{"formula": "Mn3WO6", "sg": "R-3, rhombohedral", "case": "double counting: following, bands: pbesol, kelvin: 600", "xc": "PBEsol+DMFT at 600 K", "share of the density of states projected onto magnetic ions at the poorer gap edge in dynamical mean-field theory (0 if there is no gap or a wide band sets it) [%]": 1}
{"formula": "Fe4Al3Si", "sg": "P4/mmm", "case": "double counting: fixed, kelvin: 600", "xc": "r2SCAN+DMFT at 600 K with a fixed double counting", "share of the density of states projected onto magnetic ions at the poorer gap edge in dynamical mean-field theory (0 if there is no gap or a wide band sets it) [%]": 0.00}
{"formula": "Cu5O2(AsO4)2", "sg": "P-1, triclinic", "case": "double counting: following, kelvin: 600", "xc": "r2SCAN+DMFT at 600 K", "share of the density of states projected onto magnetic ions at the poorer gap edge in dynamical mean-field theory (0 if there is no gap or a wide band sets it) [%]": 54}
{"formula": "CaCu3O4", "sg": "Pm-3n, cubic", "case": "double counting: following, kelvin: 600", "xc": "r2SCAN+DMFT at 600 K", "share of the density of states projected onto magnetic ions at the poorer gap edge in dynamical mean-field theory (0 if there is no gap or a wide band sets it) [%]": 54}
{"formula": "In2V2O7", "sg": "C2/m, monoclinic", "case": "double counting: fixed, kelvin: 600", "xc": "r2SCAN+DMFT at 600 K with a fixed double counting", "share of the density of states projected onto magnetic ions at the poorer gap edge in dynamical mean-field theory (0 if there is no gap or a wide band sets it) [%]": 0.00}
{"formula": "CoNiSi", "sg": "Pnma, orthorhombic", "case": "double counting: fixed, kelvin: 600", "xc": "r2SCAN+DMFT at 600 K with a fixed double counting", "share of the density of states projected onto magnetic ions at the poorer gap edge in dynamical mean-field theory (0 if there is no gap or a wide band sets it) [%]": 0.00}
{"formula": "spinel cobalt(II) chromite", "case": "double counting: following, kelvin: 600", "xc": "r2SCAN+DMFT at 600 K", "share of the density of states projected onto magnetic ions at the poorer gap edge in dynamical mean-field theory (0 if there is no gap or a wide band sets it) [%]": 57}
{"formula": "Ruddlesden-Popper Sr3Mo2O7", "sg": "I4/mmm, tetragonal", "case": "double counting: following, kelvin: 600", "xc": "r2SCAN+DMFT at 600 K", "share of the density of states projected onto magnetic ions at the poorer gap edge in dynamical mean-field theory (0 if there is no gap or a wide band sets it) [%]": 0.00}
{"formula": "ZnCoFe4O8", "sg": "F-43m, cubic", "case": "double counting: following, kelvin: 600", "xc": "PBEsol+DMFT at 600 K", "share of the density of states projected onto magnetic ions at the poorer gap edge in dynamical mean-field theory (0 if there is no gap or a wide band sets it) [%]": 39}